Calculated properties

- hexagonal Zr2NiAs2 (space group P63/mmc, No. 194), r2SCAN structure: PBEsol + Boltzmann transport with a constant mean free path (remark: not checked against measurements) transverse Lorentz-force magnetoresistance Δρ/ρ (mean over three axes, B × MFP = 100 T nm) 3.5 %, transverse Lorentz-force magnetoresistance Δρ/ρ (mean over three axes, B × MFP = 1000 T nm) 130 %, three-axis-averaged longitudinal orbital magnetoresistance at Bλ = 100 T·nm 1.6 %, three-axis-averaged longitudinal orbital magnetoresistance at Bλ = 1000 T·nm 24 %
- rutile platinum(IV) oxide, r2SCAN structure: PBEsol + Boltzmann transport with a constant mean free path (remark: not checked against measurements; it has a gap, or nearly one, in some functional, so may be no metal; the lattice has imaginary phonons at 295 K in one or more functionals) transverse Lorentz-force magnetoresistance Δρ/ρ (mean over three axes, B × MFP = 100 T nm) 1.8 %, transverse Lorentz-force magnetoresistance Δρ/ρ (mean over three axes, B × MFP = 1000 T nm) 44 %, three-axis-averaged longitudinal orbital magnetoresistance at Bλ = 100 T·nm 0.93 %, three-axis-averaged longitudinal orbital magnetoresistance at Bλ = 1000 T·nm 16 %
- PtGa (space group P213), r2SCAN structure: r²SCAN + Boltzmann transport with a constant mean free path (remark: not checked against measurements) transverse Lorentz-force magnetoresistance Δρ/ρ (mean over three axes, B × MFP = 100 T nm) 1.7 %, transverse Lorentz-force magnetoresistance Δρ/ρ (mean over three axes, B × MFP = 1000 T nm) 76 %, three-axis-averaged longitudinal orbital magnetoresistance at Bλ = 100 T·nm 0.36 %, three-axis-averaged longitudinal orbital magnetoresistance at Bλ = 1000 T·nm 9.2 %
- hexagonal tantalum diboride, r2SCAN structure: PBEsol + Boltzmann transport with a constant mean free path (remark: not checked against measurements) transverse Lorentz-force magnetoresistance Δρ/ρ (mean over three axes, B × MFP = 100 T nm) 1.1 %, transverse Lorentz-force magnetoresistance Δρ/ρ (mean over three axes, B × MFP = 1000 T nm) 25 %, three-axis-averaged longitudinal orbital magnetoresistance at Bλ = 100 T·nm 0.47 %, three-axis-averaged longitudinal orbital magnetoresistance at Bλ = 1000 T·nm 13 %
- orthorhombic TaNiGe (space group Pnma, No. 62), r2SCAN structure, axes b < a < c: LAK + Boltzmann transport with a constant mean free path (remark: not checked against measurements) transverse Lorentz-force magnetoresistance Δρ/ρ (mean over three axes, B × MFP = 100 T nm) 1.5 %, transverse Lorentz-force magnetoresistance Δρ/ρ (mean over three axes, B × MFP = 1000 T nm) 36 %, three-axis-averaged longitudinal orbital magnetoresistance at Bλ = 100 T·nm 0.87 %, three-axis-averaged longitudinal orbital magnetoresistance at Bλ = 1000 T·nm 20 %
- φ-AgIn2 (space group I4/mcm, No. 140), r2SCAN structure: r²SCAN + SOC + Boltzmann transport with a constant mean free path (remark: not checked against measurements) transverse Lorentz-force magnetoresistance Δρ/ρ (mean over three axes, B × MFP = 100 T nm) 3.3 %, transverse Lorentz-force magnetoresistance Δρ/ρ (mean over three axes, B × MFP = 1000 T nm) 75 %, three-axis-averaged longitudinal orbital magnetoresistance at Bλ = 100 T·nm 1.9 %, three-axis-averaged longitudinal orbital magnetoresistance at Bλ = 1000 T·nm 32 %
- monoclinic Ni4B3 (space group C2/c, No. 15), r2SCAN structure, axes b < a < c: LAK + Boltzmann transport with a constant mean free path (remark: not checked against measurements) transverse Lorentz-force magnetoresistance Δρ/ρ (mean over three axes, B × MFP = 100 T nm) 1.9 %, transverse Lorentz-force magnetoresistance Δρ/ρ (mean over three axes, B × MFP = 1000 T nm) 47 %, three-axis-averaged longitudinal orbital magnetoresistance at Bλ = 100 T·nm 1.2 %, three-axis-averaged longitudinal orbital magnetoresistance at Bλ = 1000 T·nm 24 %
- YTe2 (space group P4/nmm), r2SCAN structure: r²SCAN + Boltzmann transport with a constant mean free path (remark: not checked against measurements; without dispersion, so weakly bound layers or chains may lie too far apart) transverse Lorentz-force magnetoresistance Δρ/ρ (mean over three axes, B × MFP = 100 T nm) 1.3 %, transverse Lorentz-force magnetoresistance Δρ/ρ (mean over three axes, B × MFP = 1000 T nm) 61 %, three-axis-averaged longitudinal orbital magnetoresistance at Bλ = 100 T·nm 0.15 %, three-axis-averaged longitudinal orbital magnetoresistance at Bλ = 1000 T·nm 3.1 %
- LaPdPb (space group P-62m), r2SCAN structure: r²SCAN + Boltzmann transport with a constant mean free path (remark: not checked against measurements) transverse Lorentz-force magnetoresistance Δρ/ρ (mean over three axes, B × MFP = 100 T nm) 0.99 %, transverse Lorentz-force magnetoresistance Δρ/ρ (mean over three axes, B × MFP = 1000 T nm) 49 %, three-axis-averaged longitudinal orbital magnetoresistance at Bλ = 100 T·nm 0.14 %, three-axis-averaged longitudinal orbital magnetoresistance at Bλ = 1000 T·nm 2.7 %
- monoclinic BaRh2Si2 (space group P21/c, No. 14), r2SCAN structure, axes b < c < a: r²SCAN + Boltzmann transport with a constant mean free path (remark: not checked against measurements) transverse Lorentz-force magnetoresistance Δρ/ρ (mean over three axes, B × MFP = 100 T nm) 2.1 %, transverse Lorentz-force magnetoresistance Δρ/ρ (mean over three axes, B × MFP = 1000 T nm) 71 %, three-axis-averaged longitudinal orbital magnetoresistance at Bλ = 100 T·nm 1.0 %, three-axis-averaged longitudinal orbital magnetoresistance at Bλ = 1000 T·nm 21 %
- orthorhombic ZrSn2 (space group Fddd, No. 70), r2SCAN structure, axes a < b < c: r²SCAN + Boltzmann transport with a constant mean free path (remark: not checked against measurements) transverse Lorentz-force magnetoresistance Δρ/ρ (mean over three axes, B × MFP = 100 T nm) 1.1 %, transverse Lorentz-force magnetoresistance Δρ/ρ (mean over three axes, B × MFP = 1000 T nm) 33 %, three-axis-averaged longitudinal orbital magnetoresistance at Bλ = 100 T·nm 0.45 %, three-axis-averaged longitudinal orbital magnetoresistance at Bλ = 1000 T·nm 13 %
- tetragonal dimolybdenum boride, r2SCAN structure: PBEsol + Boltzmann transport with a constant mean free path (remark: not checked against measurements; the lattice has imaginary phonons at 295 K in one or more functionals) transverse Lorentz-force magnetoresistance Δρ/ρ (mean over three axes, B × MFP = 100 T nm) 1.9 %, transverse Lorentz-force magnetoresistance Δρ/ρ (mean over three axes, B × MFP = 1000 T nm) 44 %, three-axis-averaged longitudinal orbital magnetoresistance at Bλ = 100 T·nm 0.84 %, three-axis-averaged longitudinal orbital magnetoresistance at Bλ = 1000 T·nm 17 %
- Li2PtSb (space group F-43m), r2SCAN structure: r²SCAN + SOC + Boltzmann transport with a constant mean free path (remark: not checked against measurements) transverse Lorentz-force magnetoresistance Δρ/ρ (mean over three axes, B × MFP = 100 T nm) 0.47 %, transverse Lorentz-force magnetoresistance Δρ/ρ (mean over three axes, B × MFP = 1000 T nm) 18 %, three-axis-averaged longitudinal orbital magnetoresistance at Bλ = 100 T·nm 0.41 %, three-axis-averaged longitudinal orbital magnetoresistance at Bλ = 1000 T·nm 12 %
- hexagonal LaNiZn (space group P-62m, No. 189), r2SCAN structure: HSE06 + Boltzmann transport with a constant mean free path (remark: not checked against measurements) transverse Lorentz-force magnetoresistance Δρ/ρ (mean over three axes, B × MFP = 100 T nm) 3.1 %, transverse Lorentz-force magnetoresistance Δρ/ρ (mean over three axes, B × MFP = 1000 T nm) 59 %, three-axis-averaged longitudinal orbital magnetoresistance at Bλ = 100 T·nm 1.6 %, three-axis-averaged longitudinal orbital magnetoresistance at Bλ = 1000 T·nm 26 %
- cubic tungsten (W) (space group Im-3m, No. 229), r2SCAN structure: r²SCAN + SOC + Boltzmann transport with a constant mean free path (remark: not checked against measurements) transverse Lorentz-force magnetoresistance Δρ/ρ (mean over three axes, B × MFP = 100 T nm) 0.47 %, transverse Lorentz-force magnetoresistance Δρ/ρ (mean over three axes, B × MFP = 1000 T nm) 29 %, three-axis-averaged longitudinal orbital magnetoresistance at Bλ = 100 T·nm 0.032 %, three-axis-averaged longitudinal orbital magnetoresistance at Bλ = 1000 T·nm 0.83 %
- trigonal Ti6O (space group P-31c, No. 163), r2SCAN structure: LAK + Boltzmann transport with a constant mean free path (remark: not checked against measurements) transverse Lorentz-force magnetoresistance Δρ/ρ (mean over three axes, B × MFP = 100 T nm) 2.8 %, transverse Lorentz-force magnetoresistance Δρ/ρ (mean over three axes, B × MFP = 1000 T nm) 48 %, three-axis-averaged longitudinal orbital magnetoresistance at Bλ = 100 T·nm 1.4 %, three-axis-averaged longitudinal orbital magnetoresistance at Bλ = 1000 T·nm 20 %